Compound, Symmetry, System, Functional, Result
Sn2S3Se, P3m1, on the lattice of W2S3Se, PBE+D3(BJ), average distance from each atom to its closest neighbor 2.590 angstrom
tetragonal germania, -, "(001)-plane biaxial strain: +3%, cell clamped out of plane", DFT-PBE, average distance from each atom to its closest neighbor 1.910 angstrom; shortest Ge nearest-neighbour distance 1.910 angstrom; maximum first-shell Ge–neighbour separation r_max 2.029 angstrom
MgCdS2, R3m, "+2% biaxial strain in the (0001) plane, other dimensions held", DFT-PBEsol, average distance from each atom to its closest neighbor 2.495 angstrom; shortest Mg nearest-neighbour distance 2.467 angstrom; maximum first-shell Mg–neighbour separation r_max 2.500 angstrom
SZO, Imma, "(001)-plane biaxial strain: -2.4%, cell clamped out of plane", DFT-PBE, average distance from each atom to its closest neighbor 2.155 angstrom; shortest Zr nearest-neighbour distance 2.070 angstrom; maximum first-shell Zr–neighbour separation r_max 2.082 angstrom
InGa4P2Sb3, R3m, "(0001)-plane biaxial strain: +1.5%, cell clamped out of plane", DFT-PBEsol, average distance from each atom to its closest neighbor 2.512 angstrom; shortest In nearest-neighbour distance 2.592 angstrom; maximum first-shell In–neighbour separation r_max 2.838 angstrom
WTe3O12, Pm, in the WMo3O12 lattice, rev-vdW-DF2, average distance from each atom to its closest neighbor 1.879 angstrom; average Te-site bond length (5 nearest neighbors) 1.959 angstrom
MoZrS4, -, "freestanding sheet, in the HfZrS4 lattice", DFT-PBEsol, average distance from each atom to its closest neighbor 2.478 angstrom; distance between the outermost atomic planes 2.850 angstrom; average Mo-site bond length (6 nearest neighbors) 2.462 angstrom
Ba2CoWO6, Fm-3m, "(001)-plane biaxial strain: +1.5%, cell clamped out of plane", DFT-PBEsol, average distance from each atom to its closest neighbor 2.140 angstrom; shortest Ba nearest-neighbour distance 2.859 angstrom; maximum first-shell Ba–neighbour separation r_max 2.879 angstrom
K5CuS3, P-62m, in the K5NaS3 lattice, DFT-r2SCAN, average distance from each atom to its closest neighbor 2.802 angstrom; average Cu-site bond length (3 nearest neighbors) 2.327 angstrom
PbSi5C3Ge3, P3m1, "uniaxially strained by +2.25% along [1-100], zero transverse strain", DFT-PBEsol, average distance from each atom to its closest neighbor 2.092 angstrom; shortest Si nearest-neighbour distance 1.875 angstrom; maximum first-shell Si–neighbour separation r_max 2.387 angstrom
Ga5As3Sb2, R3m, "+3.6% biaxial strain in the (11-20) plane, other dimensions held", DFT-PBEsol, average distance from each atom to its closest neighbor 2.557 angstrom; shortest As nearest-neighbour distance 2.509 angstrom; maximum first-shell As–neighbour separation r_max 2.592 angstrom
Pt2Ir2GeSi3, Pm, in the Pt2Ni2GeSi3 lattice, DFT-PBE, average distance from each atom to its closest neighbor 2.397 angstrom; average Ir-site bond length (10 nearest neighbors) 2.607 angstrom
AlVAs2I2, Amm2, "+3% uniaxial strain along [100], other dimensions held", PBE+D3(BJ), average distance from each atom to its closest neighbor 2.678 angstrom; shortest Al nearest-neighbour distance 2.547 angstrom; maximum first-shell Al–neighbour separation r_max 2.550 angstrom
Cr2PBr2I, Pmm2, +1.5% [100]/[001] shear strain, rev-vdW-DF2, average distance from each atom to its closest neighbor 2.490 angstrom; shortest P nearest-neighbour distance 2.334 angstrom; maximum first-shell P–neighbour separation r_max 2.336 angstrom
CaScGa8, C2/m, +2.25% [001]/[010] shear strain, DFT-PBEsol, average distance from each atom to its closest neighbor 2.614 angstrom; shortest Ca nearest-neighbour distance 3.122 angstrom; maximum first-shell Ca–neighbour separation r_max 3.961 angstrom
beryllium chloride, Ibam, in the BeBr2 lattice, r2SCAN+D3(BJ), average distance from each atom to its closest neighbor 2.056 angstrom; average Cl-site bond length (2 nearest neighbors) 2.056 angstrom